1. NV⁻ in diamond at (+2, +2, +2)% strain, 1.1% ¹³C: our DFT code (PBE, 216 sites) and PyCCE average number of nuclear-spin memories per center 0.397, free-induction decay time T2* 1.64 µs
2. negatively charged NV center in cubic SiC strained by (+0.8%, +0.8%, 0%) with ¹³C and ²⁹Si abundances of 5% and 4.7%: VASP (HSE06) and PyCCE average number of nuclear-spin memories per center 1.09, free-induction decay time T2* 1.17 µs, spin-echo coherence time 0.860 ms